Crystal  Space group  System  Method  Remark  Result  experimental value
NbMoW2Se8  P3m1  P = 4 GPa  GFN1-xTB (tight binding)  -  cell volume per atom 17.6 Å³/atom  -
WSeTe  -  sheet, on the lattice of TiSeTe  GGA-PBE  -  mean nearest-neighbor separation 2.644 Å; thickness between the outermost atoms 3.510 Å; avg. NN distance at the W site (6 neighbors) 2.685 Å  -
stannous selenide  Fm-3m  at the lattice parameters of GeSe  r²SCAN  -  C11 279.4 GPa; C12 36.14 GPa; C44 -9.34 GPa  -
SnSSe  -  sheet, uniaxial Δa/a_0 = -1.2%, with a the shortest lattice vector  GLLB-SC  -  m_e* 0.36 m₀  -
CoSe2  Pa-3  on the lattice of CoTe2  PW91  -  N(E) within ~0.4 eV of E_F 0.498 states/eV per atom; spin polarisation of the electronic states near the Fermi level 44.15 %; highest spin magnetic moment among all atomic sites 1.057 μB  -
lithium fluoride  Fm-3m  [001] axis strained uniaxially by -1%  GGA-PBE  -  lowest optical phonon frequency at Γ (imaginary shown as negative) 268.6 1/cm; mean high-frequency relative permittivity 2.051; directionally averaged long-wavelength refractive index 1.432; optical birefringence (extraordinary minus ordinary) -0.002  unstrained LiF (Fm-3m): electronic permittivity 1.96; unstrained LiF (cubic, Fm-3m): refractive index 1.3915 (at 589 nm, 298 K)
TiSi2O6  C222  -  LDA  -  lattice parameter along the a axis 5.124 Å; lattice parameter b 9.367 Å; unit-cell edge length c 5.798 Å; mass density 2.387 g/cm3; mean nearest-neighbor separation 1.634 Å; shortest O nearest-neighbour distance 1.609 Å  -
NaBiHf2O6  Fm-3m  -  r²SCAN  doubtful  directionally averaged hole effective mass (harmonic mean) 1.660 m₀  -